Simulation summary

At the HSE06 hybrid DFT level, HfO2:Ce (Pca2₁, Ce on 12.5% of cation sites) (0 GPa, Hf28Ce4O64 quasirandom supercell, single configuration, single domain, 1-axis on the long axis, 3-axis on the polarization vector as defined from cubic fluorite) (remark: not checked against measurements) shows an elastic constant C11 of 346 GPa, an elastic constant C22 of 407 GPa, an elastic constant C33 of 401 GPa, an elastic constant C23 of 138 GPa, an elastic constant C13 of 107 GPa and an elastic constant C12 of 139 GPa.
According to ωB97M-V//ωB97X-D3(BJ), the gas-phase ion-pair formation e⁻ + CoCp(CO)(PH3) → CoCp(PH3)⁻ + CO⁺ + e⁻ (remark: not checked against measurements; the double hybrid and the other functionals disagree) has a thermochemical threshold energy at 0 K of 15.24 eV.
At the transition-state theory on r2SCAN+rVV10 level, 1-hexyne adsorbed on non-crystalline Si3N4 with 4.3 surface NH2 and 4.3 surface NH per square nanometer (surface cell area 1.16 nm², p = 10 Pa) (remark: not checked against measurements; one patch of a glass that a learned potential made; the slab has a lower form) shows a log10 of the equilibrium fractional coverage by the intact molecule, ignoring reactions (250 °C) of -6.1.
According to rev-vdW-DF2, cymene adsorbed on Ru(10-15) (cymene: p-cymene) has a zero-point energy change on adsorption of -0.06 eV, a net Bader charge on the adsorbate of -0.24 e, a work function change on adsorption (one adsorbate per 1.69 nm²) of -0.84 eV and a highest harmonic wavenumber of the adsorbate of 3073 cm-1.
At the r2SCAN+rVV10 level, a gain peak (mostly the antisymmetric C-H stretch of CH3 bonded to N; the 3rd highest in wavenumber of 3 such) in the infrared difference spectrum (after less before, reacting groups only, field normal to the surface, 20 cm-1 line width) of the step O-H* + Hf(NMe2)4 → O-Hf(NMe2)3* + HNMe2 on dimerized Ge(100)-(2×1) slab with one Ge–OH and one Ge–H bond per dimer (all Ge–OH on the same side of the row) (supercell cross-section 1.3 nm²) (remark: the product may have lower forms) shows a harmonic wavenumber of 2971 cm-1.
At the r2SCAN-D4//ωB97X-D3(BJ) level, the gas-phase reaction Si(CH3)3(NHSi(CH3)3) + SiH3OH → Si(CH3)3(OSiH3) + Si(CH3)3(NH2) (second reactant: a molecular model of a lone silanol, in its smallest model; surface modeled: silica) (remark: not checked against measurements) shows a reaction enthalpy at 298 K of -55.8 kJ/mol.
At the HSE06//r2SCAN+rVV10 level, the reaction HCl(g) → HCl(surface, split or whole) on initially bare (110)-oriented InP after a surface uptake of 6.1 × 10¹⁴ HCl/cm² (1.47 nm^2 surface supercell) (remark: r2SCAN+rVV10 missed its lab check on metals; a rebuilt layer, which a real surface needn't reach) shows a mean reaction energy (from zero up to this coverage) of -1.07 eV and a mean reaction energy (from 4.1 per nm² up to this coverage) of -0.28 eV.
According to r2SCAN meta-GGA, theta-TaN (crystal structure from r2SCAN) (remark: its Fermi surface is small, so slight doping could change this greatly) has a product ρλ of resistivity and mean free path (constant mean free path, along a) of 202 ×10⁻¹⁶ Ω m², a product ρλ of resistivity and mean free path (constant mean free path, along c) of 385 ×10⁻¹⁶ Ω m² and a product ρλ of resistivity and mean free path (constant mean free path, from the conductivity's mean over directions) of 240 ×10⁻¹⁶ Ω m².